Calculated properties

With rev-vdW-DF2//r2SCAN+rVV10, we obtain for tetrakis(dimethylamido)hafnium adsorbed on a full inhibitor layer of benzenethiol (bound by PhSH → C6H5S* + ½ H2; 1.9 per nm²), less one molecule per cell, on bare Ru(0001) slab (lateral cell area: 1.57 nm²) (remark: not checked against measurements; the inhibitors move aside, over an unknown barrier) an adsorption energy of the intact molecule, negative when bound of -2.14 eV. Calculations on the reaction Hf(NEtMe)4 → Hf(NEtMe)3* + NEtMe* (Hf(NEtMe)4 = tetrakis(ethylmethylamido)hafnium) on Mo(110) with a (2×1) array of threefold-coordinated O adatoms at a coverage of 0.5 ML (lateral cell area: 1.12 nm²) with rev-vdW-DF2//r2SCAN+rVV10 (remark: not checked against measurements) yield a reaction energy with the products still adsorbed, referenced to the separated reactants of -2.29 eV. With r2SCAN+rVV10, we obtain for the reaction Mo(cht)(CO)3 → C10H7MoO3* + H* (by C-H scission, on the surface's metal atoms; Mo(cht)(CO)3 = tricarbonyl(cycloheptatriene)molybdenum) at a full inhibitor layer of bis(dimethylamino)dimethylsilane (bound by SiMe2(NMe2)2 → SiC4H12N* + C2H6N*; 1.1 per nm²), less one molecule per cell, on clean TiN(100) surface (lateral cell area: 1.78 nm²) an interatomic distance between the reacting carbon and hydrogen atoms at the transition state of 1.57 Å, an interatomic distance between the reacting hydrogen and titanium atoms at the transition state of 2.07 Å and an interatomic distance between the reacting carbon and titanium atoms at the transition state of 2.30 Å. With transition-state theory on rev-vdW-DF2//r2SCAN+rVV10, we obtain for the reaction Mo(MeCp)(CO)2(NO) → Mo(MeCp)(CO)(NO)* + CO (Mo(MeCp)(CO)2(NO) = dicarbonyl(methylcyclopentadienyl)(nitrosyl)molybdenum) at a full inhibitor layer of (dimethylamino)trimethylsilane (bound by SiMe3(NMe2) + H* → SiC3H9* + C2H7N; 2.8 per nm²) on OH-terminated amorphous SiO<sub>2</sub> (4.1 OH nm⁻²) (10 Pa gas pressure, 1.45 nm² cell) (remark: not checked against measurements; one patch of a glass that a learned potential made; the slab has a lower form; with estimated vibrations) a base-10 logarithm of the per-site net rate in s⁻¹ at 150 °C, assuming no competing reactions of -28.2, a base-10 logarithm of the per-site net rate in s⁻¹ at 250 °C, assuming no competing reactions of -23.2 and a base-10 logarithm of the per-site net rate in s⁻¹ at 350 °C, assuming no competing reactions of -19.8. Calculations on H2O adsorbed on a full inhibitor layer of (dimethylamino)dimethyl(octyl)silane (bound by SiMe2(nOct)(NMe2) → SiC11H26N* + CH3*; 1.3 per nm²) on bare W(110) slab (lateral cell area: 1.48 nm²) with RPBE//r2SCAN+rVV10 (remark: r2SCAN+rVV10 missed its lab check on layers' densities and losses) yield an adsorption energy of the intact molecule, negative when bound of 0.39 eV. With transition-state theory on rev-vdW-DF2//r2SCAN+rVV10, we obtain for the reaction HfCl4 → HfCl3* + Cl* at a full inhibitor layer of butanethiol (bound by BuSH + OH* → C4H9S* + H2O; 5.7 per nm²), less one molecule per cell, on wurtzite CoO(0001) with 5.7 bridging OH per nm² (a model of native cobalt oxide) (10 Pa gas pressure, 1.40 nm² cell) (remark: not checked against measurements; from a constrained structure, not a true saddle; the top may be a constrained point on the way into the layer; the top of the way in, as none of the reaction's own was located; this method nearly closes the oxide's gap; with estimated vibrations) a log10(k/s⁻¹) from the adsorbed state at 250 °C of 0.6. Calculations on (2,4-dimethylpentadienyl)(ethylcyclopentadienyl)ruthenium adsorbed on hydroxylated (-111) surface of monoclinic ZrO<sub>2</sub>, with 4.5 bridging OH groups per nm² (lateral cell area: 1.33 nm²) with rev-vdW-DF2//r2SCAN+rVV10 (remark: not checked against measurements) yield an adsorption energy of the intact molecule, negative when bound of -0.84 eV. Calculations on the reaction [C6H4FN]H* + Hf(NMe2)4 → [C6H4FN]Hf(NMe2)3* + HNMe2 (Hf(NMe2)4 = tetrakis(dimethylamido)hafnium) at a full inhibitor layer of FC6H4NH2 (bound by FC6H4NH2 + OH* → C6H5NF* + H2O; 3.3 per nm²), less one molecule per cell, on OH-terminated amorphous HfO<sub>2</sub> (6.7 OH nm⁻²) (10 Pa gas pressure, 1.19 nm² cell) with transition-state theory on ωB97M-V//r2SCAN+rVV10 (remark: not checked against measurements; one patch of a glass that a learned potential made; other bonds change too; with estimated vibrations) yield a base-10 logarithm of the per-site net rate in s⁻¹ at 150 °C, assuming no competing reactions of -2.8, a base-10 logarithm of the per-site net rate in s⁻¹ at 250 °C, assuming no competing reactions of -3.3 and a base-10 logarithm of the per-site net rate in s⁻¹ at 350 °C, assuming no competing reactions of -3.7. With transition-state theory on optB88-vdW//r2SCAN+rVV10, we obtain for the reaction SiMe2Cl2 → SiC2H6Cl* + Cl* (SiMe2Cl2 = dichlorodimethylsilane) on bare Cu(111) (0.88 nm² cell, gas at 10 Pa) (remark: r2SCAN+rVV10 missed its lab check on sticking probabilities; the product can fall back, so it assumes a further step that takes 1 s) a base-10 logarithm of the per-site net rate in s⁻¹ at 150 °C, assuming no competing reactions of -5.4, a base-10 logarithm of the per-site net rate in s⁻¹ at 250 °C, assuming no competing reactions of -5.6, a base-10 logarithm of the per-site net rate in s⁻¹ at 350 °C, assuming no competing reactions of -6.7 and a base-10 logarithm of the per-site net rate in s⁻¹ at 450 °C, assuming no competing reactions of -7.4. Calculations on the reaction [C4H9S]* + Ru(tmm)(CO)3 → [C4H9S]Ru(tmm)(CO)2* + CO (Ru(tmm)(CO)3 = tricarbonyl(trimethylenemethane)ruthenium) at a full inhibitor layer of butanethiol (bound by BuSH + NH2* → C4H9S* + NH3; 3.4 per nm²) on Si(100)-(2×1):NH<sub>2</sub>,H (one pair per dimer, NH<sub>2</sub> confined to one side of the dimer row) (10 Pa gas pressure, 1.18 nm² cell) with transition-state theory on r2SCAN+rVV10 (remark: not checked against measurements; a spectator ligand has slipped on or left its metal; an unconfirmed saddle; with estimated vibrations) yield an Arrhenius activation energy of the surface reaction starting from the adsorbed state at 250 °C of 2.15 eV, a log₁₀ of the Arrhenius prefactor for the surface reaction starting from the adsorbed state, in s⁻¹, at 250 °C of 13.7, a log10(k/s⁻¹) from the adsorbed state at 250 °C of -7.1, a log10 of the back-reaction rate constant in s⁻¹ at 250 °C of 4.0 and a log10 of the reactive sticking coefficient at 250 °C of -21.2. Calculations on the reaction [C6H6N]* + MoO2Cl2 → Cl* + [C6H6N]MoO2Cl at a full inhibitor layer of aniline (bound by aniline + OH* → C6H6N* + H2O; 4.9 per nm²) on hydroxylated wurtzite ZnO(0001), with 5.6 bridging OH per nm² (1.44 nm² cell) with HSE06-D3(BJ)//r2SCAN+rVV10 (remark: not checked against measurements; in the adsorbed product the ligand only bridges to the surface; other bonds change too; the polar slab has an unscreened field) yield a reaction energy with the products still adsorbed, referenced to the separated reactants of -0.47 eV. With transition-state theory on HSE06-D3(BJ)//r2SCAN+rVV10, we obtain for the reaction Si-H* + MoF6 → Si-F* + MoHF5 on β-Si<sub>3</sub>N<sub>4</sub>(0001) with Si-H and NH surface densities of 6.0 and 6.0 nm⁻² (10 Pa gas pressure, 1.50 nm² cell) (remark: r2SCAN+rVV10 missed its lab check on sticking probabilities; includes a rearrangement of the surface; the adsorbed molecule has a nearly broken bond) a base-10 logarithm of the per-site net rate in s⁻¹ at 150 °C, assuming no competing reactions of -23.6, a base-10 logarithm of the per-site net rate in s⁻¹ at 250 °C, assuming no competing reactions of -16.9, a base-10 logarithm of the per-site net rate in s⁻¹ at 350 °C, assuming no competing reactions of -12.4 and a base-10 logarithm of the per-site net rate in s⁻¹ at 450 °C, assuming no competing reactions of -9.1.